[PBEsol on r2SCAN+rVV10 geometries] a free-standing (100) film of 2 cation layers cut from polar orthorhombic (Pca21) ZrO2, polar axis c, in-plane lattice relaxed, with areas as cut, bare (remark: not checked against measurements): energy of the uncleaved crystal above the bulk monoclinic phase (space group P21/c) = 52.3 meV per cation